DFT results

| Compound | System | Functional | Remark | Core-level Ti 2p binding-energy shift (relative to the same atom without the defect) [eV] |
|---|---|---|---|---|
| metal-insulator-metal stack of monoclinic (010) HfO<sub>2</sub> with (001) TiN electrodes | Ti atom (bonded to 5 N at 2.05 to 2.15 Å and 1 O at 2.16 Å; bonded to the added O; in the electrode's outer plane) at interstitial O (2.1 Å into the monoclinic HfO2(010) from the electrode's outer plane) in a stack | r2SCAN ΔSCF | atoms' shifts narrowly missed their lab check; one small model of the interface; the stack has a lower, rebuilt form; includes a wider rearrangement of the stack; atoms move off their sites | -0.02 |